formula	system	theory	remark	result
*N2O → *NO + *N on Ru(0001) predosed with oxygen to 9.8 atoms nm⁻²	1.02 nm² cell	RPBE//rev-vdW-DF2	the barrier may be too high, as the path starts above the reactants' lowest state	activation barrier relative to the adsorbed reactant 1.14 eV; activation barrier for the back reaction starting from separately adsorbed products 1.79 eV; E_a,app (from the gas-phase reactant) 1.07 eV; E_TS(covered) − E_TS(clean), both relative to the gas phase 1.22 eV
reaction Ir(hfac)(CO)2* → Ir(CO)2* + hfac* on Ir(211) precovered with 5.5 CH3 per nm²	1.82 nm² cell, hfac: hexafluoroacetylacetonate	RPBE//rev-vdW-DF2	the reactant is unbound in this method, so this means little	activation barrier relative to the adsorbed reactant 0.25 eV